{"formula": "amorphous SiO2 surface with an OH density of 4.1 nm⁻²", "case": "reaction O-H* + O-InMe2* → (O)2InMe* + CH4 (later ligand exchange; following O-H* + InMe3 → O-InMe2* + CH4; the grafted In is bonded to one O of the surface), slab model with a 1.45 nm² lateral cell", "xc": "ωB97M-V//r2SCAN+rVV10", "remark": "not checked against measurements; includes a rearrangement after desorption; one patch of a glass that a learned potential made", "desorption energy E_des (gaseous product) [eV]": -0.14}
{"formula": "CF2 on an otherwise clean Co(0001) surface", "case": "associative (non-dissociative) adsorption at 1.19 nm⁻²", "xc": "vdW-DF2", "remark": "at best metastable, as a reacted form is lower in r2SCAN+rVV10", "closest bonding distance of adsorbate C to surface Co [Å]": 1.98}
{"formula": "H2 adsorbed on Ru(0001) precovered with 1.3 cymene per nm²", "case": "1.59 nm² cell, cymene: p-cymene", "xc": "RPBE//rev-vdW-DF2", "remark": "the same calculation in rev-vdW-DF2 missed its lab check on clean surfaces; an adsorbed state may be short-lived; it may split as it lands; the clean surface's cell may differ in width", "change in E_ads with respect to the pristine surface (positive = less strongly bound) [eV]": 0.13}
{"formula": "gaseous Ti(MeCp)F3", "case": "name: trifluoro(methylcyclopentadienyl)titanium", "xc": "ωB97M-V//ωB97X-D3(BJ)", "remark": "not checked against measurements", "IE_v [eV]": 9.57, "adiabatic ionization energy [eV]": 9.01, "vertical electron affinity [eV]": 0.49, "adiabatic electron affinity (AEA) [eV]": 1.32, "vertical photodetachment energy of the anion [eV]": 1.92}
{"formula": "zinc-blende-type ZnO alloyed with Cd at a cation fraction of 41.7%", "case": "stress-free, Zn28Cd20O48 SQS supercell, one configuration", "xc": "r2SCAN+rVV10", "remark": "not checked against measurements", "energy difference from the wurtzite phase, E − E_wurtzite [meV per formula unit]": 13.3}
{"formula": "amorphous Ga-Zn oxide (Ga:Zn = 5:1)", "case": "O atom (bonded to 1 Ga and 3 Zn; 2.28 Å from the defect) at interstitial H (charge +1; as a hydroxyl; nearest metals Ga at 2.5 Å, Ga at 2.5 Å, Zn at 2.5 Å, Zn at 2.5 Å and Ga at 2.6 Å)", "xc": "LAK on r2SCAN geometries", "remark": "such values missed their lab check; a learned potential made the glass; includes a lasting rearrangement of the glass", "¹⁷O quadrupole coupling C_Q (eQV_zz/h) [MHz]": -1.91}
{"formula": "two H sitting in one O vacancy of amorphous In-Ga-Zn oxide having In:Ga:Zn = 1:1:4", "xc": "HISS", "remark": "a learned potential made the glass; not checked against measurements; a larger cell would probably lower r2SCAN's barrier at some sites", "site-to-site spread (1σ) in the lowest elementary-step reaction barrier from two metal-coordinated H to H2 at charge 0 [eV]": 0.30}
{"formula": "gaseous c-C3H6", "case": "name: cyclopropane", "xc": "ωB97X-D3(BJ)", "ZPE correction [eV]": 2.234}
{"formula": "the gas-phase dissociative electron attachment e⁻ + BMe3(OH2) → BMe2(OH2)⁻ (as loosely held pieces) + CH3", "xc": "ωB97M-V//ωB97X-D3(BJ)", "remark": "not checked against measurements", "thermochemical threshold E_th(0 K) [eV]": 3.82}
{"formula": "Si0.5Ge0.5(100)-(2×1) with one H per dimer atom", "case": "etch step H(g) → H (on the site's own Si), with the surface's Ge-Si parted (the first reaction of H• near the Si-Ge dimer bond of (*Ge)(*GeH)(*Si)SiH), bonded neighbors of one Si in the initial state: H (1.49 Å), Si (2.36 Å), Ge (2.40 Å), Ge (2.45 Å), lateral cell area 1.22 nm²", "xc": "r2SCAN+rVV10", "remark": "one random arrangement of the alloy", "new Si–H bond length in the product [Å]": 1.50}
{"formula": "O vacancy near the interface between monoclinic HfO2(001) and amorphous SiO2, HfO2 on top", "case": "0.7 Å into the monoclinic HfO2 layer from interface 1, 2-fold coordinated by Hf", "xc": "TASK", "remark": "one site in one model; the same calculation in HSE06 missed its lab check", "(+2/+1) charge transition level above the VBM of monoclinic HfO2 [eV]": 3.54, "(+1/0) charge transition level above the VBM of monoclinic HfO2 [eV]": 4.19}
{"formula": "H-terminated 4H-SiC(0001) (one H per surface Si atom)", "case": "etch step (*C)SiH3 + H(g) → *C• + SiH4(g) (H• breaking the last Si-C back bond, from the Si side; once the site has reacted with 2 H2), simulation box with 0.98 nm² in-plane area", "xc": "HSE06-D3(BJ)//r2SCAN+rVV10", "remark": "this method missed its lab check on barriers; a lower path may exist; may include the relief of strain in an etched pit; on the hexagonally stacked one of this polytype's two terraces; other bonds change too; semilocal DFT tends to lower or remove radicals' barriers", "activation energy E_a of the reverse reaction from an intermediate [eV]": 2.22}